[r²SCAN+U, scaled to measurement] Li3 Mg4 Na1 O16 Sb4 (C2, #5): photoluminescence (PL) emission energy of divalent manganese from r2SCAN with a Hubbard U correction = 2.51 eV